G₀W₀@r2SCAN gives 6H-silicon carbide a theoretical fundamental band gap from G₀W₀ of 3.26 eV. Experimentally, it has a band gap of 3.02 eV (6H).
G₀W₀@r2SCAN predicts that Sb2(PO4)2(P2O7) (P-3) has a theoretical fundamental band gap from G₀W₀ of 4.93 eV.